DFT results

With r2SCAN meta-GGA, we obtain for the (1 0 0) tetragonal Sn2ZnLu surface in P4/nmm (slab thickness = 8.5 Å) an average nearest-neighbour interatomic distance of 2.835 Å, a slab thickness d between the centres of the outermost atoms of 6.906 Å and a minimum distance between any two atoms of 2.627 Å.

With r2SCAN meta-GGA, we obtain for the (1 1 0) monoclinic AgPd4O8 surface in C2/m (slab thickness = 10.4 Å) an E_surf of 1.05 J m-2.

With SevenNet-l3i5 (machine-learned potential), we obtain for a neutral Pb vacancy (site 1 of 2) in Pb3SnS4 in Pmn21 (32-atom cell, from the pure elements) an E_form of 1.23 eV.

Calculations on a v_{Br}^{0} center in monoclinic BaO6Br2 in C2/c (relative to the pure elements, supercell of 36 atoms) with mBEEF (remark: doubtful: it includes the strain energy of another functional's geometry) yield an E_form of 1.26 eV.

Calculations on a neutral N interstitial in CaCr2B6 in Immm (27-atom cell) with HSE06 hybrid DFT yield an average DOS within approximately ±0.4 eV of the Fermi level of 0.312 states/eV per atom.

With r2SCAN+SOC, we obtain for AgAu7CuSn2 in Cm (remark: doubtful: it includes the strain energy of another functional's geometry) a mixing enthalpy with respect to C2/m Au8CuSn2 and C2/m Ag8CuSn2 of -15.90 meV per atom.

With GGA-PBEsol, we obtain for the (0 1 0) orthorhombic ScLaC surface in Pmmn (slab thickness = 4.6 Å) a calculated bandgap energy of 0.00 eV.

With r2SCAN+rVV10, we obtain for a neutral O interstitial in Ti4GaAlN2 in P-6m2 (32-atom cell) an average DOS within approximately ±0.4 eV of the Fermi level of 0.402 states/eV per atom.

Calculations on tetragonal NiCoCaGe2 in I-4m2 with PET-OMat-S (machine-learned potential) yield a lowest ω_opt(Γ) (< 0 if imaginary) of 115.1 cm⁻¹.

Calculations on the (11-20) rhombohedral Cu4Ag2Ni surface in R3m (slab thickness = 5.3 Å) with HSEsol yield a calculated bandgap energy of 0.00 eV.

With TM, we obtain for a sheet of ZrSnS4 in C2/c (2 layers) a CBM depth below vacuum of 5.66 eV.

With r2SCAN meta-GGA, we obtain for orthorhombic VTaGe in Pnma a formation energy from the elements of -0.47 eV per atom.

With r2SCAN meta-GGA, we obtain for a Mn_{Al} center in orthorhombic AlGaNP in Pmn21 (Mn doping level: 25%) a lattice parameter along the a axis of 3.401 Å, a cell parameter along the b axis of 6.308 Å, a cell length c of 5.619 Å, a ⟨d_NN⟩ at the dopant site of 1.985 Å and a ΔV_atom/V_atom of -1.111 %.

With SG4, we obtain for the (0 1 0) monoclinic BeCs2O2 surface in C2/m (slab thickness = 5.9 Å) an ionization energy of 2.65 eV.

Calculations on a Cu_{Ge}^{0} center (site 1 of 2) in orthorhombic CuBa2Ge3 in Fmmm (cell size N_atoms = 24) with r2SCAN+SOC yield an average DOS within approximately ±0.4 eV of the Fermi level of 0.422 states/eV per atom.

Calculations on tetragonal GaFe4Ti5 in P4/mmm with GGA-PBEsol yield a volume per atom of 13.0 A^3/atom.

With r2SCAN+SOC, we obtain for tetragonal Al5MoTi2 in P4/mmm an average DOS within approximately ±0.4 eV of the Fermi level of 0.608 states/eV per atom.

Calculations on the (0 1 0) monoclinic ordered GeS0.5Te0.5 surface in P21/m (slab thickness = 4.0 Å) with HSE06 hybrid DFT yield a calculated bandgap energy of 1.03 eV.

With r2SCAN meta-GGA, we obtain for orthorhombic Au2Hf8SiGeC4 in Imm2 a volume per atom of 16.0 A^3/atom.

With r2SCAN+D4, we obtain for tetragonal GaIn4NAs4 in I-4 a formation energy from the elements of -0.30 eV per atom.

Calculations on the (010) surface of AuAg4In in Cmmm (12.5 Å film) with HSE06 hybrid DFT (remark: doubtful: it includes the strain energy of another functional's geometry) yield an E_surf of 0.93 J m-2.

With HSE06 hybrid DFT, we obtain for triclinic V9S8 in P1 (remark: doubtful: the average over energy may be far from the value at the Fermi level itself, and can even change the other way) an average DOS within approximately ±0.4 eV of the Fermi level of 0.407 states/eV per atom.

Calculations on a Zr_{i}^{0} center in tetragonal Zr2N2O in I4/mmm (cell size N_atoms = 25) with r2SCAN meta-GGA yield a greatest distance moved by any host atom of 0.604 Å.

Calculations on an Ir_{Co} center in tetragonal NiCo in I41/amd (sublattice concentration 1/16) with r2SCAN+rVV10 yield an average DOS within approximately ±0.4 eV of the Fermi level of 0.823 states/eV per atom, a spin polarisation near the Fermi level of -65.01 %, a net spin magnetic moment per cell of 39.96 Bohr magnetons and a max. atomic spin moment m_s of 1.998 Bohr magnetons.